Calculated properties

WN [Pm-3m], Pd on N's site
functional: optB86b-vdW on r²SCAN geometries
remark: not checked against measurements
defect formation energy of dissolved Pd, chemical potentials set by bulk Pd and N2: 4.10 eV

non-crystalline TiSi2O6, one Ar atom, at one cell's lowest site, centred 3.26 Å from the nearest atom of the undisturbed glass, closest contact Ar to O 3.33 Å
functional: rev-vdW-DF2 on r²SCAN+rVV10 geometries
remark: not checked against measurements; a learned potential made the glass; bonds of the glass change
insertion energy (from the gas phase, negative when bound): -0.27 eV

interstitial Rh in amorphous Ta3N5, charge +2, Fermi level at mid-gap, mean over cells' lowest sites
functional: DD-PBE0 on r²SCAN geometries
remark: not checked against measurements; a learned potential made the glass
solution energy referenced to the isolated Rh atom: -5.48 eV

an extra Ti atom in amorphous Si4O5N2, charge +2, Fermi level at mid-gap, mean over cells' lowest sites
functional: PBEsol on r²SCAN geometries
remark: not checked against measurements; a learned potential made the glass; charge or spin leaves the guest in some cells; an electronic state is unsure
solution energy with bulk titanium as the reference state: 2.06 eV
solution energy referenced to the isolated Ti atom: -3.77 eV

AlSc [Pm-3m, #221], Ir_Al
functional: PBEsol on r²SCAN geometries
remark: not checked against measurements
solution energy of Ir relative to bulk Ir and bulk Al: -1.07 eV

NiSi2 [Fm-3m], Zn on Si's site, rich limits set by the pure elements or spontaneous vacancies, ignoring other compounds
functional: DFT-r2SCAN
remark: not checked against measurements
dissolution energy of Zn from bulk Zn (Ni-rich): -0.78 eV
dissolution energy of Zn from bulk Zn (Si-rich): -0.61 eV

interstitial Ir in amorphous La2Hf2O7, charge +1, Fermi level at mid-gap, mean over cells' lowest sites
functional: r²SCAN+rVV10 on r²SCAN geometries
remark: not checked against measurements; a learned potential made the glass
solution energy with bulk iridium as the reference state: 2.50 eV
solution energy referenced to the isolated Ir atom: -5.08 eV

platinum dialuminide (PtAl2) [Fm-3m, #225], Zn_Al
functional: RPBE on r²SCAN geometries
remark: not checked against measurements
solution energy of Zn relative to bulk Zn and bulk Al: 0.76 eV

Al3Ru2 [I4/mmm, #139], V_Ru–Br complex, Br next to 4 Ru and 5 Al, one Al atom moved from its own site to a site of Ru, including the vacancy's formation, Br taken from Br2 gas, removed Ru referred to the pure element
functional: RPBE on rescaled r²SCAN geometries
remark: not checked against measurements
solution energy without ZPE correction: 4.45 eV
dissolution energy with r2SCAN zero-point correction: 4.48 eV

vanadium mononitride (VN) [P-6m2, #187], Hf_V, rich limits set by the pure elements or spontaneous vacancies, ignoring other compounds
functional: optB86b-vdW on r²SCAN geometries
remark: not checked against measurements
dissolution energy of Hf from bulk Hf (V-rich): 0.94 eV
dissolution energy of Hf from bulk Hf (N-rich): -1.79 eV

amorphous SiOₓ with x = 1.5 (modelled as Si44O66), one He atom, at one cell's lowest site, centred 3.01 Å from the nearest atom of the undisturbed glass, closest contact He to O 3.02 Å
functional: r²SCAN on r²SCAN+rVV10 geometries
remark: not checked against measurements; the glass is a bond-switching model
insertion energy (from the gas phase, negative when bound): -0.01 eV

rhenium (Re) [P63/mmc, #194], Ir_Re
functional: RPBE on r²SCAN geometries
remark: not checked against measurements
E_sol(Ir) vs. bulk Ir: -0.79 eV

titanium mononitride (TiN) [Fm-3m, #225], Ir_N, rich limits set by the pure elements or spontaneous vacancies, ignoring other compounds
functional: optB86b-vdW on r²SCAN geometries
remark: not checked against measurements
dissolution energy of Ir from bulk Ir (Ti-rich): 4.81 eV
dissolution energy of Ir from bulk Ir (N-rich): 7.32 eV

interstitial Ni in amorphous AlN, charge +1, Fermi level at mid-gap, mean over cells' lowest sites
functional: HSE06 on r²SCAN geometries
remark: not checked against measurements; a learned potential made the glass
solution energy referenced to the isolated Ni atom: -2.86 eV

niobium disilicide (NbSi2) [P6222, #180], La_Nb
functional: optB86b-vdW on r²SCAN geometries
remark: not checked against measurements
solution energy of La relative to bulk La and bulk Nb: 3.86 eV

tungsten carbide (WC) [P-6m2, #187], Fe_i
functional: PBEsol on r²SCAN geometries
remark: not checked against measurements
E_sol(Fe) vs. bulk Fe: 5.94 eV